DFT results

Q: What does DFT-r2SCAN give for MoHfTe₂SeS (P3̄m1, #164) (temperature: 300, doping: 20)?
A: The N_v*K* for electrons (n = 10²⁰ cm⁻³, T = 300 K) is 3.7, the best-to-worst-axis S²σ ratio at room temperature, at the electron concentration that maximises the best-axis S²σ is 1000 and the Fermi surface complexity factor at room temperature for a hole concentration of 10²⁰ cm⁻³ is 0.4.